First-principles data

Calculations on aluminum and vanadium co-doped HfO2, monoclinic P21/c polymorph, 9.38% and 9.38% of cation sites respectively (cell and ions relaxed to zero stress, single Hf26Al3V3O64 SQS cell) with r2SCAN+rVV10 yield an effective coordination number (ECN) of Al of 5.1, a mean bond length around Al of 1.893 Å, an effective coordination number (ECN) of Hf of 6.4, a mean bond length around Hf of 2.108 Å, an effective coordination number (ECN) of V of 4.4 and a mean bond length around V of 1.805 Å.
Calculations on rocksalt AlN co-doped with 2.08% Si on the cation sublattice and 2.08% C on the anion sublattice (cell and ions relaxed to zero stress, single Al47SiCN47 SQS cell) with r2SCAN+rVV10 yield an effective coordination number (ECN) of Al of 6.0, a mean bond length around Al of 2.019 Å, an effective coordination number (ECN) of Si of 5.9, a mean bond length around Si of 1.959 Å, an effective coordination number (ECN) of N of 6.0 and a mean bond length around N of 2.018 Å.
With r2SCAN+rVV10, we obtain for sphalerite-type Al0.67Sc0.33N with As on 4.17% of the anion positions (cell and ions relaxed to zero stress, single Al32Sc16N46As2 SQS cell) an effective coordination number (ECN) of Al of 3.8, a mean bond length around Al of 1.915 Å, an effective coordination number (ECN) of Sc of 4.0, a mean bond length around Sc of 2.087 Å, an effective coordination number (ECN) of N of 3.8 and a mean bond length around N of 1.954 Å.
With r2SCAN+rVV10, we obtain for h-BN-like bulk Al0.75Sc0.25N (layers kept flat) with 2.08% cation-site Si and 2.08% anion-site C substitution (cell and ions relaxed to zero stress, single Al35Sc12SiCN47 SQS cell) an effective coordination number (ECN) of Al of 4.5, a mean bond length around Al of 1.967 Å, an effective coordination number (ECN) of Sc of 4.9, a mean bond length around Sc of 2.105 Å, an effective coordination number (ECN) of Si of 4.1 and a mean bond length around Si of 1.836 Å.
With r2SCAN+rVV10, we obtain for In/Y co-substituted AlN in the layered hexagonal phase, kept flat, with cation-site fractions of 16.7% and 16.7%, respectively (cell and ions relaxed to zero stress, single Al32In8Y8N48 SQS cell) an effective coordination number (ECN) of Al of 4.1, a mean bond length around Al of 1.963 Å, an effective coordination number (ECN) of In of 4.6, a mean bond length around In of 2.175 Å, an effective coordination number (ECN) of Y of 4.7 and a mean bond length around Y of 2.236 Å.
Calculations on polar orthorhombic (Pca21) ZrO2 with Al on 12.5% of the cation sites and compensating vacancies on 3.12% of the O sites ((001) film at +2% biaxial strain, one quasi-random Zr28Al4O62 cell) with r2SCAN+rVV10 (remark: the polar phase is strongly distorted; a more distorted form of the stress-free polar phase is lower) yield an effective coordination number (ECN) of Al of 4.9, a mean bond length around Al of 1.893 Å, an effective coordination number (ECN) of Zr of 6.0, a mean bond length around Zr of 2.131 Å, an effective coordination number (ECN) of O of 3.0 and a mean bond length around O of 2.092 Å.
With r2SCAN+rVV10, we obtain for Li/Si co-substituted AlN in the layered hexagonal phase, kept flat, with cation-site fractions of 12.5% and 25%, respectively (cell and ions relaxed to zero stress, single Al30Si12Li6N48 SQS cell) an effective coordination number (ECN) of Al of 4.6, a mean bond length around Al of 1.932 Å, an effective coordination number (ECN) of Li of 4.8, a mean bond length around Li of 2.056 Å, an effective coordination number (ECN) of Si of 4.3 and a mean bond length around Si of 1.807 Å.
Calculations on Ga/Lu co-substituted AlN in the layered hexagonal phase, kept flat, with cation-site fractions of 16.7% and 16.7%, respectively (cell and ions relaxed to zero stress, single Al32Ga8Lu8N48 SQS cell) with r2SCAN+rVV10 yield an effective coordination number (ECN) of Al of 4.4, a mean bond length around Al of 1.959 Å, an effective coordination number (ECN) of Ga of 4.3, a mean bond length around Ga of 2.002 Å, an effective coordination number (ECN) of Lu of 4.8 and a mean bond length around Lu of 2.172 Å.
With r2SCAN+rVV10, we obtain for ZB Al0.67Sc0.33N containing 4.17% zinc and 4.17% hafnium (cation basis) (cell and ions relaxed to zero stress, single Al28Sc16Hf2Zn2N48 SQS cell) an effective coordination number (ECN) of Al of 4.0, a mean bond length around Al of 1.913 Å, an effective coordination number (ECN) of Sc of 4.0, a mean bond length around Sc of 2.074 Å, an effective coordination number (ECN) of Zn of 4.0 and a mean bond length around Zn of 2.045 Å.
With r2SCAN+rVV10, we obtain for Al0.75Sc0.25N:O in the held-flat layered hexagonal structure, O on 6.25% of anion sites, compensating cation vacancies on 2.08% of cation sites (film constrained in plane to the (0001) net of the wurtzite phase, equibiaxial strain +1%, alloy modeled by one Al35Sc12N45O3 SQS) an effective coordination number (ECN) of Al of 3.7, a mean bond length around Al of 1.871 Å, an effective coordination number (ECN) of Sc of 4.5, a mean bond length around Sc of 2.049 Å, an effective coordination number (ECN) of N of 3.8 and a mean bond length around N of 1.909 Å.
Calculations on rock salt Al0.75Sc0.25N with As on 2.08% of the anion sites (cell and ions relaxed to zero stress, single Al36Sc12N47As SQS cell) with r2SCAN+rVV10 yield an effective coordination number (ECN) of Al of 5.7, a mean bond length around Al of 2.055 Å, an effective coordination number (ECN) of Sc of 5.9, a mean bond length around Sc of 2.167 Å, an effective coordination number (ECN) of N of 5.7 and a mean bond length around N of 2.077 Å.